Computed values

calcium hexafluorosilicate (CaSiF6) in R-3 / PET-MAD-S 1.6 (machine-learned potential) / mean atomic volume 13 Å3/atom
Mo2RhNi in P4/mmm / PBEsol / lowest optical-branch frequency at the BZ center (negative for an imaginary mode) 144.4 cm⁻¹ / phonon-limited basal-plane resistivity at room temperature 13.21 μΩ cm / phonon-limited resistivity along the c axis at room temperature 20.12 μΩ cm / electron-phonon coupling constant λ 0.486 / mean free path l$_e$ of conduction electrons at room temperature 7.181 nm
Rb$_2$GeClBr$_3$ in Immm / MACE-MPA-0 (machine-learned potential) (remark: without LO-TO splitting) / highest phonon wavenumber at q = 0 (without LO–TO splitting) 117 cm⁻¹
TaNbS2Se2 in P3m1 / LDA (remark: doubtful: it includes the strain energy of another functional's geometry) / ΔE$_f$ -1.0 eV/atom